Simulation summary

With GGA-PBEsol, we obtain for Al3N2As (space group I-4m2) (+0.75% biaxial strain in the (001) plane) (remark: without LO-TO splitting) an ω_max(Γ) of 611 cm^-1.
With PBE0, we obtain for chalcopyrite zinc tin phosphide (+3% biaxial strain parallel to (110), zero out-of-plane strain) a calculated minimum direct band gap of 1.835 eV. When unstrained ZnSnP2 (I-42d) is measured, the band gap is 1.66 eV.
With r2SCAN meta-GGA, we obtain for a 2D form of W3ZrS7Se a work function φ of 5.9 eV.
Calculations on XA-type Fe2CoSi (+3% (001) biaxial strain) with r2SCAN meta-GGA yield a density of states within about 0.2 eV of the Fermi energy of 0.538 states/eV per atom, an average band velocity magnitude at EF of 4.139 10⁵ m/s, a spin polarisation in the vicinity of the Fermi level of -17.33 %, a highest spin magnetic moment among all atomic sites of 2.840 μ_B, an orbital part of the moment on the most strongly magnetic element of 0.030 μ_B and an energy difference ΔE with respect to the unstrained lattice of 14.94 meV/atom.